Calculated properties

[WC] Ca2Sn2AsP in P4mm: DOS within ~0.4 eV of EF = 0.235 states/eV per atom
[DFT-r2SCAN] CrMnV in Cmme, superlattice with a 2 + 2 repeat: avg. distance from Mn to its 8 NNs = 2.456 Å
[vdW-DF2] PtCsFrH₂ in P4/nmm, superlattice with a 4 + 4 repeat: cell volume per atom = 29.5 Å³ per atom
[DFT-PBEsol] YLuNb2O8 in P-1, 2 + 2 superlattice: enthalpy of formation = -3.27 eV atom⁻¹
[DFT-PBEsol] Al₃Cu₂Sc in P6/mmm: computed electronic band gap = 0.00 eV
[PET-OMat-S (machine-learned potential)] YMg₂SiGe in Cmmm, superlattice with a 1 + 1 repeat: enthalpy of formation = -0.41 eV atom⁻¹
[DFT-PBEsol] Hf₂B in R3̄m: enthalpy of formation = -0.52 eV atom⁻¹
[DFT-r2SCAN] SnGeSi6 in I-4, 3 + 3 superlattice: hole effective mass (harmonic mean over directions) = 0.193 mₑ
[LAK] NiCoHf₂ in Amm2: DOS within ~0.4 eV of EF = 0.702 states/eV per atom
[PET-MAD-S 1.6 (machine-learned potential)] MoAs in I41md: compression modulus = 168 GPa
[SevenNet-0 (machine-learned potential)] Ir₂FeCr in Pmm2, superlattice with a 1 + 1 repeat: enthalpy of formation = -0.20 eV atom⁻¹
[SevenNet-l3i5 (machine-learned potential)] TiHfTe₃ in P2₁/m: enthalpy of formation = -0.78 eV atom⁻¹
[BEEF-vdW] NpO₂F₂, 2D sheet, bilayer, 0° twist, O atop F: maximum local spin moment = 1.108 μB, interlayer binding energy of the bilayer = 0.167 J m⁻²
[DFT-r2SCAN] MgSrBa₂Se₂S₂ in Pm, superlattice with a 3 + 3 repeat: effective mass of electrons = 0.47 mₑ
[DFT-PBEsol] CoTa in Pm3̄m (remark: not the ground state): enthalpy of formation = -0.09 eV atom⁻¹
[PBEsol+D3(BJ)] CuBaSb in P6₃/mmc: c44 = 40.74 GPa, Poisson's ratio (Hill) = 0.231, longitudinal wave velocity of the polycrystalline aggregate = 4.041 km/s, polycrystalline transverse sound velocity = 2.391 km/s, Debye temperature ΘD from the average sound velocity = 262.9 K
[DFT-PBEsol] Au2Ga in I4/mmm: compression modulus = 129 GPa
[r2SCAN-L] TiNi2Si2 in I4/mmm (remark: doubtful: it includes the strain energy of another functional's geometry): enthalpy of formation = -0.57 eV atom⁻¹
[DFT-PBEsol] Ag₂AuNi in R3m: DOS within ~0.4 eV of EF = 0.758 states/eV per atom, spin polarization near EF = -27.01 %, maximum local spin moment = 0.287 μB
[DFT-PBEsol] NiPdFe₃Co in Pm: DOS within ~0.4 eV of EF = 0.950 states/eV per atom, spin polarization near EF = -38.14 %, maximum local spin moment = 2.728 μB
[DFT-r2SCAN] InCu₃ in P6₃/mmc: DOS within ~0.4 eV of EF = 0.296 states/eV per atom
[mTASK] Sn₂Pb₃Sr₃O₂ in R3̄m, superlattice with a 1 + 1 repeat: DOS within ~0.4 eV of EF = 0.201 states/eV per atom
[rMS-RPBEl] GaAl₂WHf₂ in C2/m: enthalpy of formation = -0.36 eV atom⁻¹
[DFT-r2SCAN] TaNbWAl in P4mm, 3 + 3 superlattice: enthalpy of formation = -0.15 eV atom⁻¹
[rev-vdW-DF2] Zr₃Hf₃Ge₂N in P31m, superlattice with a 1 + 1 repeat: computed electronic band gap = 0.00 eV
[PBEsol+DMFT] Zr2NbVC2N2 in Pmm2, 1 + 1 superlattice: maximum long-time d-shell magnetic moment in the paramagnetic phase = 0.207 μB, maximum short-time (τ = 0) d-shell moment = 1.777 μB, quasiparticle mass enhancement = 1.161
[PET-OMat-S (machine-learned potential)] HfTiGe in P4/nbm, 2 + 2 superlattice: VRH shear modulus G = 81.39 GPa, VRH-averaged elastic modulus E = 201.3 GPa, Poisson's ratio (Hill) = 0.237, longitudinal wave velocity of the polycrystalline aggregate = 5.067 km/s, polycrystalline transverse sound velocity = 2.976 km/s, Debye temperature ΘD from the average sound velocity = 374.7 K
[DFT-PBEsol] Cu₂Al₂Rh in P4/n, superlattice with a 2 + 2 repeat: enthalpy of formation = -0.41 eV atom⁻¹
[DFT-PBEsol] AlZn₂La₂Ca₂ in R3m, superlattice with a 4 + 4 repeat: enthalpy of formation = -0.16 eV atom⁻¹
[rev-vdW-DF2] ZrGa2-type Al₂Ti (remark: doubtful: it includes the strain energy of another functional's geometry): enthalpy of formation = -0.43 eV atom⁻¹
[MS1] Pd₈PtBa₃ in R3̄m: DOS within ~0.4 eV of EF = 0.614 states/eV per atom
[DFT-PBEsol] Re₄TaTi in F4̄3m: computed electronic band gap = 0.00 eV